First-principles data

stannite-type CdCu₂SiTe₄, +1% biaxial strain parallel to (110) by DFT (r2SCAN) => lowest zone-center optical phonon frequency (negative if imaginary) 45.46 1/cm
Ni₄ReSc (F4̄3m) by hybrid DFT (HSE06) => lowest zone-center optical phonon frequency (negative if imaginary) 79.23 1/cm